DFT results

amorphous In-Zn-O with In:Zn = 1:5, Zn atom (bonded to 4 O; 3.56 Å from the defect) at an O vacancy (charge 0; the missing O was bonded to 2 In and 2 Zn; nearest metals Zn at 1.7 Å, In at 1.9 Å, In at 2.3 Å, Zn at 2.3 Å and Zn at 2.9 Å) / LAK on r2SCAN geometries (remark: such values missed their lab check; a learned potential made the glass; it may ionize in a larger cell) / ⁶⁷Zn NMR quadrupolar coupling parameter C_Q 19.0 MHz
amorphous indium gallium zinc oxide with an atomic ratio of In:Ga:Zn = 2:1:3, Zn atom (bonded to 4 O; 2.76 Å from the defect) at an O vacancy holding one H (charge -1; as H on metal; the missing O was bonded to 2 In and 2 Zn; nearest metals In at 2.2 Å, In at 2.3 Å, Zn at 2.4 Å, Ga at 2.9 Å and Zn at 3.0 Å) / HSE06 on r2SCAN geometries (remark: such values missed their lab check; a learned potential made the glass; it may ionize in a larger cell; metals trap two of the electrons, and in HSE06 such forms are almost never as stable as charge +1) / ⁶⁷Zn NMR quadrupolar coupling parameter C_Q 16.8 MHz
amorphous Ga-Zn-O with Ga:Zn = 1:2, Zn atom (bonded to 4 O; 2.62 Å from the defect) at an O vacancy holding two H (charge +2; as one H on metal and a hydroxyl; the missing O was bonded to 2 Ga and 1 Zn; nearest metals Ga at 1.9 Å, Ga at 1.9 Å, Ga at 2.9 Å, Zn at 3.0 Å and Zn at 3.3 Å) / LAK on r2SCAN geometries (remark: such values missed their lab check; a learned potential made the glass; the sign means little, as η is near 1) / ⁶⁷Zn NMR quadrupolar coupling parameter C_Q 28.5 MHz
amorphous Ga-Zn-O with Ga:Zn = 1:5, Zn atom (bonded to 4 O; 2.83 Å from the defect) at interstitial H (charge -1; as a hydroxyl; nearest metals Zn at 2.4 Å, Zn at 2.5 Å, Zn at 2.6 Å, Zn at 2.6 Å and Zn at 2.8 Å) / LAK on r2SCAN geometries (remark: such values missed their lab check; a learned potential made the glass; it may ionize in a larger cell; metals trap two of the electrons, and in HSE06 such forms are almost never as stable as charge +1; includes a lasting rearrangement of the glass) / ⁶⁷Zn NMR quadrupolar coupling parameter C_Q -27.3 MHz
amorphous indium gallium zinc oxide with an atomic ratio of In:Ga:Zn = 2:3:1, Zn atom (bonded to 4 O; 3.07 Å from the defect) at an O vacancy (charge 0; the missing O was bonded to 2 In and 1 Ga; nearest metals Ga at 1.5 Å, In at 1.7 Å, In at 2.5 Å, Ga at 2.8 Å and Zn at 3.1 Å) / r2SCAN (remark: such values missed their lab check; a learned potential made the glass) / ⁶⁷Zn NMR quadrupolar coupling parameter C_Q -21.3 MHz / electric field gradient asymmetry parameter 0.88
amorphous In-Zn-O with In:Zn = 2:1, Zn atom (bonded to 4 O at 1.87 to 2.11 Å), defect-free, quenched sample 6 / r2SCAN with semicore states (remark: such values missed their lab check; a learned potential made the glass; the sign means little, as η is near 1) / ⁶⁷Zn NMR quadrupolar coupling parameter C_Q -27.0 MHz
amorphous InGaZnO4, Zn atom (bonded to 5 O; 3.75 Å from the defect) at an O vacancy with one H 2.3 Å away (charge -1; as H on metal; the missing O was bonded to 3 In and 1 Ga; the metals nearest to the vacant site are In at 1.9 Å, In at 1.9 Å, Ga at 2.1 Å, In at 2.6 Å and Ga at 3.6 Å) / LAK on r2SCAN geometries (remark: such values missed their lab check; a learned potential made the glass; it may ionize in a larger cell; metals trap two of the electrons, and in HSE06 such forms are almost never as stable as charge +1) / ⁶⁷Zn NMR quadrupolar coupling parameter C_Q -17.0 MHz
amorphous Ga-Zn oxide (Ga:Zn = 1:1), Zn atom (bonded to 4 O; 3.90 Å from the defect) at an O vacancy (charge +2; the missing O was bonded to 2 Ga and 1 Zn; nearest metals Zn at 1.5 Å, Ga at 2.1 Å, Ga at 2.9 Å, Zn at 3.1 Å and Ga at 3.3 Å) / LAK on r2SCAN geometries (remark: such values missed their lab check; a learned potential made the glass; includes a lasting rearrangement of the glass) / ⁶⁷Zn NMR quadrupolar coupling parameter C_Q 37.1 MHz
amorphous In-Zn-O with In:Zn = 5:1, Zn atom (bonded to 4 O; 2.36 Å from the defect) at two interstitial H from a split H2 (charge 0; as one H on metal and a hydroxyl; the metals nearest to either H are In at 1.8 Å, Zn at 2.3 Å, Zn at 2.4 Å, In at 2.8 Å and In at 2.8 Å) / LAK on r2SCAN geometries (remark: such values missed their lab check; a learned potential made the glass) / ⁶⁷Zn NMR quadrupolar coupling parameter C_Q -29.1 MHz
amorphous indium gallium zinc oxide with an atomic ratio of In:Ga:Zn = 1:1:4, Zn atom (bonded to 5 O; to 4 O without the defect; 2.43 Å from the defect) at interstitial H (charge +1; as a hydroxyl; nearest metals Zn at 2.4 Å, Zn at 2.4 Å, Zn at 2.5 Å, Zn at 2.7 Å and In at 2.7 Å) / HSE06 on r2SCAN geometries (remark: such values missed their lab check; a learned potential made the glass) / ⁶⁷Zn NMR quadrupolar coupling parameter C_Q 16.0 MHz
amorphous indium gallium zinc oxide with an atomic ratio of In:Ga:Zn = 5:1:6, Zn atom (neighbours O at 1.97, 1.98 and 1.98 Å; H at 1.59 Å; nearest metal Zn at 2.84 Å; 1.59 Å from the defect) at an O vacancy with one H 2.5 Å away (charge -1; as H on metal; the missing O was bonded to 2 In and 2 Zn; the metals nearest to the vacant site are In at 1.6 Å, In at 1.9 Å, In at 2.5 Å, Zn at 2.5 Å and Zn at 2.8 Å) / r2SCAN (remark: such values missed their lab check; a learned potential made the glass; it may ionize in a larger cell; metals trap two of the electrons, and in HSE06 such forms are almost never as stable as charge +1; includes a lasting rearrangement of the glass) / ⁶⁷Zn NMR quadrupolar coupling parameter C_Q 12.0 MHz / electric field gradient asymmetry parameter 0.09
amorphous indium gallium zinc oxide with an atomic ratio of In:Ga:Zn = 3:1:1, Zn atom (neighbours O at 1.94, 1.98 and 2.08 Å; H at 1.61 Å; nearest metal Ga at 2.87 Å; 1.61 Å from the defect) at an O vacancy with one H 2.7 Å away (charge -1; as H on metal; the missing O was bonded to 2 In and 1 Ga; the metals nearest to the vacant site are In at 1.5 Å, Ga at 1.7 Å, In at 2.9 Å, Zn at 3.2 Å and In at 3.3 Å) / HSE06 on r2SCAN geometries (remark: such values missed their lab check; a learned potential made the glass; metals trap two of the electrons, and in HSE06 such forms are almost never as stable as charge +1; includes a lasting rearrangement of the glass; the sign means little, as η is near 1) / ⁶⁷Zn NMR quadrupolar coupling parameter C_Q -17.4 MHz / electric field gradient asymmetry parameter 0.92
amorphous indium gallium zinc oxide with an atomic ratio of In:Ga:Zn = 1:3:6, Zn atom (bonded to 4 O and 1 H; to 4 O without the defect; 1.84 Å from the defect) at an O vacancy with one H 3.7 Å away (charge -1; as H on metal; the missing O was bonded to 1 Ga and 3 Zn; the metals nearest to the vacant site are Ga at 1.3 Å, Ga at 1.7 Å, Zn at 2.3 Å, Zn at 3.3 Å and Zn at 3.4 Å) / HSE06 on r2SCAN geometries (remark: such values missed their lab check; a learned potential made the glass; metals trap two of the electrons, and in HSE06 such forms are almost never as stable as charge +1) / ⁶⁷Zn NMR quadrupolar coupling parameter C_Q 24.0 MHz
amorphous Ga-Zn-O with Ga:Zn = 5:1, Zn atom (bonded to 5 O at 1.89 to 2.44 Å), defect-free, quenched sample 3 / LAK on r2SCAN geometries (remark: such values missed their lab check; a learned potential made the glass) / ⁶⁷Zn NMR quadrupolar coupling parameter C_Q -28.5 MHz
amorphous In-Zn oxide (In:Zn = 1:3), Zn atom (bonded to 3 O; to 4 O without the defect; 1.89 Å from the defect) at an O vacancy with one H 3.4 Å away (charge -1; as H on metal; the missing O was bonded to 4 Zn; the metals nearest to the vacant site are In at 1.8 Å, Zn at 1.9 Å, Zn at 1.9 Å, Zn at 2.7 Å and Zn at 3.1 Å) / LAK on r2SCAN geometries (remark: such values missed their lab check; a learned potential made the glass; it may ionize in a larger cell; metals trap two of the electrons, and in HSE06 such forms are almost never as stable as charge +1) / ⁶⁷Zn NMR quadrupolar coupling parameter C_Q 27.2 MHz
amorphous In-Zn oxide (In:Zn = 1:1), Zn atom (bonded to 4 O at 1.97 to 1.99 Å), defect-free, quenched sample 7 / r2SCAN with semicore states (remark: such values missed their lab check; a learned potential made the glass) / ⁶⁷Zn NMR quadrupolar coupling parameter C_Q -16.7 MHz
amorphous In-Zn oxide (In:Zn = 1:2), Zn atom (bonded to 4 O at 1.94 to 2.04 Å), defect-free, quenched sample 6 / r2SCAN with semicore states (remark: such values missed their lab check; a learned potential made the glass; the sign means little, as η is near 1) / ⁶⁷Zn NMR quadrupolar coupling parameter C_Q -20.1 MHz
amorphous indium gallium zinc oxide with an atomic ratio of In:Ga:Zn = 1:3:2, Zn atom (bonded to 4 O; to 3 O without the defect; 3.36 Å from the defect) at interstitial H (charge +1; as a hydroxyl; nearest metals Ga at 2.4 Å, Zn at 2.6 Å, Ga at 2.7 Å, Ga at 2.9 Å and Zn at 3.0 Å) / r2SCAN (remark: such values missed their lab check; a learned potential made the glass) / ⁶⁷Zn NMR quadrupolar coupling parameter C_Q -36.1 MHz / electric field gradient asymmetry parameter 0.37
amorphous indium gallium zinc oxide with an atomic ratio of In:Ga:Zn = 1:1:2, Zn atom (bonded to 4 O; 3.52 Å from the defect) at an O vacancy holding two H (charge +2; as one H on metal and a hydroxyl; the missing O was bonded to 1 In, 1 Ga and 2 Zn; nearest metals Zn at 2.0 Å, Zn at 2.0 Å, In at 2.2 Å, Ga at 2.4 Å and Zn at 3.4 Å) / LAK on r2SCAN geometries (remark: such values missed their lab check; a learned potential made the glass) / ⁶⁷Zn NMR quadrupolar coupling parameter C_Q 18.7 MHz
amorphous indium gallium zinc oxide with an atomic ratio of In:Ga:Zn = 1:4:1, Zn atom (bonded to 4 O at 1.90 to 2.19 Å), defect-free, quenched sample 7 / LAK on r2SCAN geometries (remark: such values missed their lab check; a learned potential made the glass) / ⁶⁷Zn NMR quadrupolar coupling parameter C_Q 38.1 MHz
amorphous indium gallium zinc oxide with an atomic ratio of In:Ga:Zn = 1:2:1, Zn atom (bonded to 5 O; 3.51 Å from the defect) at interstitial H (charge +1; as a hydroxyl; nearest metals Ga at 2.4 Å, Ga at 2.5 Å, In at 2.6 Å, Ga at 2.7 Å and In at 3.0 Å) / HSE06 on r2SCAN geometries (remark: such values missed their lab check; a learned potential made the glass) / ⁶⁷Zn NMR quadrupolar coupling parameter C_Q 11.9 MHz
amorphous indium gallium zinc oxide with an atomic ratio of In:Ga:Zn = 2:1:2, Zn atom (bonded to 4 O; 3.23 Å from the defect) at an O vacancy (charge +2; the missing O was bonded to 2 In and 1 Zn; nearest metals In at 2.3 Å, Zn at 2.6 Å, Zn at 2.8 Å, In at 2.9 Å and Zn at 3.2 Å) / LAK on r2SCAN geometries (remark: such values missed their lab check; a learned potential made the glass) / ⁶⁷Zn NMR quadrupolar coupling parameter C_Q -19.8 MHz
amorphous In-Ga-Zn oxide (In:Ga:Zn = 5:1:3), Zn atom (bonded to 4 O and 1 H; to 4 O without the defect; 1.77 Å from the defect) at an O vacancy holding one H (charge -1; as H on metal; the missing O was bonded to 2 In and 2 Zn; nearest metals Zn at 1.7 Å, Zn at 2.0 Å, In at 2.3 Å, In at 2.4 Å and Ga at 3.5 Å) / LAK on r2SCAN geometries (remark: such values missed their lab check; a learned potential made the glass; it may ionize in a larger cell; metals trap two of the electrons, and in HSE06 such forms are almost never as stable as charge +1) / ⁶⁷Zn NMR quadrupolar coupling parameter C_Q 21.8 MHz
amorphous Ga-Zn oxide (Ga:Zn = 2:1), Zn atom (bonded to 3 O; to 4 O without the defect; 2.42 Å from the defect) at interstitial H (charge -1; as a hydroxyl; nearest metals Ga at 2.3 Å, Zn at 2.4 Å, Ga at 2.5 Å, Ga at 2.5 Å and Zn at 2.7 Å) / r2SCAN (remark: such values missed their lab check; a learned potential made the glass; metals trap two of the electrons; includes a lasting rearrangement of the glass) / ⁶⁷Zn NMR quadrupolar coupling parameter C_Q -20.7 MHz / electric field gradient asymmetry parameter 0.82